Simulation summary

Ni5Al6 in P-3m1 was studied in r2SCAN, where its magnetic moment per atom equals 0.00 μB/atom.
Ho₄Tl₅ in P6₃/mcm, hexagonal was studied in r2SCAN, where its formation enthalpy equals -0.39 eV per atom.
A neutral oxygen vacancy in Ca₂MgO₃ in P3̄m1, trigonal (O-rich) was studied in r2SCAN, where its ΔEf equals 7.13 eV.
Within DD-RSH-CAM with spin-orbit coupling, CdGaSbTe in Pmn21 is found to have a theoretical band gap of 1.04 eV.
Within r2SCAN, α-CuInSe₂ is found to have a formation enthalpy of -0.56 eV per atom. Experiment gives it a formation enthalpy of -200 kJ/mol.
An isolated As solute atom in W₂C in Pbcn, orthorhombic was studied in r2SCAN, where its dissolution energy of arsenic equals 3.75 eV, its As dissolution enthalpy under solute-saturated conditions equals 3.91 eV and its V(cell with one As solute) − V(pristine cell) equals 3.8 Å3.
ZnGaAsS in R3m, rhombohedral was studied in r2SCAN+rVV10, where its formation enthalpy equals -0.67 eV per atom.
Within G0W0 with spin-orbit coupling, Pb₂TeO₅ in C2/c, monoclinic is found to have a theoretical band gap of 3.67 eV.